Calculated properties

Compound	Space group	Case	Functional	Calculated min. direct gap [eV]
YScAlN3	P3m1, No. 156	+1.6% uniaxial strain along [1-100]	LC-ωPBE	7.693
SrSiO3	Pm-3m, No. 221	at 5 GPa	SG4	3.902
LiSc2NbO6	R3, No. 146	-	evGW@r2SCAN	6.582
CdGaAlSSe3	P1, No. 1	-	WC	1.853